Computed values

compound, system, theory, remark, result
HfCl4 on a fluorinated rutile GeO2(110) slab with 5.6 terminal and 5.6 bridging F per square nanometre, 0.93 intact molecules per nm², r²SCAN+rVV10, not checked against measurements; depends on the slab's thickness, adsorption energy E_ads (negative = exothermic) -0.57 eV
Co(CO)3(NO) adsorbed on silicon (100)-(2×1) terminated with one H per dimer atom, 0.85 intact molecules per nm², r²SCAN+rVV10, "not checked against measurements; at best metastable, as a reacted form is lower in r2SCAN+rVV10", adsorption energy E_ads (negative = exothermic) -0.32 eV
MeCHO adsorbed on bare W(110), "coverage 0.88 per nm², intact", rev-vdW-DF2, the same calculation in r2SCAN+rVV10 missed its lab check, adsorption energy E_ads (negative = exothermic) -2.22 eV
AlH(CH3)2 adsorbed on Al-terminated θ-CuAl2(001) precovered with 15.7 Al per nm², surface cell area 1.46 nm², rev-vdW-DF2, this method missed its lab check on clean surfaces, E_ads (negative if bound) -1.39 eV; adsorption energy difference from the bare surface (positive if weaker) 0.15 eV
SiCl4 on Si-terminated TiSi(210) (b < c < a setting), -, RPBE//rev-vdW-DF2, the same calculation in rev-vdW-DF2 missed its lab check, E_ads (negative if bound) 0.23 eV; E_f [HCl(g)/SiH4(g)/H2(g) reference] -2.52 eV
"1-dimethylamino-2-methyl-2-propanol adsorbed on hydroxylated α-Al2O3(0001), with 15.3 bridging OH per nm²", "coverage 0.73 per nm², intact", HSE06-D3//r²SCAN+rVV10, not checked against measurements, adsorption energy E_ads (negative = exothermic) -1.12 eV
tetramethylethylenediamine adsorbed on bare Cu(111), "coverage 0.67 per nm², intact", r²SCAN+rVV10, this method missed its lab check, adsorption energy E_ads (negative = exothermic) -1.60 eV
"amorphous InGaZnO4 bearing 6.9 OH per nm², with adsorbed NH2", 0.86 intact molecules per nm², r²SCAN+rVV10, "not checked against measurements; one small patch, and a learned potential made the glass; the surface is metastable, as it has a lower form; a bond of the surface opens", adsorption energy E_ads (negative = exothermic) -0.99 eV
"SiHMe3 adsorbed on bare α-quartz SiO2(0001), closed by siloxane bridges", 0.70 intact molecules per nm², RPBE-D3//r²SCAN+rVV10, not checked against measurements, adsorption energy E_ads (negative = exothermic) -0.35 eV
adsorbed Al(CH3)I2 on the Al-terminated γ-TiAl(110) surface, -, RPBE//rev-vdW-DF2, "the same calculation in rev-vdW-DF2 missed its lab check; some starts fell apart, so it may be short-lived", "E_ads (negative if bound) -1.00 eV; formation energy (reference phases: Al(s), CH4(g), HI(g), H2(g)) -2.24 eV"
"OH adsorbed on hydroxylated β-Ga2O3(010), with 5.8 terminal OH and 5.8 bridging OH per nm²", "coverage 0.73 per nm², intact", rev-vdW-DF2//r²SCAN+rVV10, not checked against measurements, adsorption energy E_ads (negative = exothermic) -1.18 eV
"Hf(NMe2)4 adsorbed on chlorinated rutile TiO2(110), with 2.6 terminal Cl and 2.6 bridging Cl per nm²", 0.87 intact molecules per nm², r²SCAN+rVV10, "not checked against measurements; partly dissociated, with a bond stretched by over 18%; the gap nearly closes, so it's sensitive to the cell and method; depends on the slab's thickness; at best metastable, as a reacted form is lower in r2SCAN+rVV10", adsorption energy E_ads (negative = exothermic) -1.48 eV